ordered Sr2TiTa0.5Nb0.5O6 (No. 139)
functional: PBEsol
density of electronic states g(E) within roughly 0.4 eV on either side of the Fermi level: 0.203 states/eV per atom

Mo3SnS8 (P-6m2), Re substituting for Mo (site 2 of 2), 8.33% Re
functional: vdW-DF
remark: doubtful: the average over energy may be far from the value at the Fermi level itself, and can even change the other way
density of electronic states g(E) within roughly 0.4 eV on either side of the Fermi level: 0.219 states/eV per atom

C15 LaRu2 (No. 227), neutral antisite ruthenium on the lanthanum sublattice (Ru_La), 24-atom cell
functional: r2SCAN+rVV10
density of electronic states g(E) within roughly 0.4 eV on either side of the Fermi level: 1.317 states/eV per atom

PtBiSb (R3), Pb substituting for Sb (site 2 of 2), 1 in 8
functional: rev-vdW-DF2
density of electronic states g(E) within roughly 0.4 eV on either side of the Fermi level: 0.318 states/eV per atom